Compound, Space group, System, Functional, Result
MoSTe, R3m, "substitutional arsenic on the sulfur site (As_S), x_As = 25%", r²SCAN+D3(BJ), lattice constant a 3.395 Å; lattice constant c 18.92 Å; mean distance from the doped site to its 3 nearest neighbours 2.519 Å; change in volume per atom -0.479 %
TiSiGe, F222, "Nb substituting for Ti (next to 4 Ge and 6 Si), 12.5% Nb", GGA-PBE, lattice constant a 4.933 Å; lattice constant b 8.473 Å; lattice constant c 8.722 Å; mean distance from the doped site to its 10 nearest neighbours 2.759 Å; change in volume per atom 0.299 %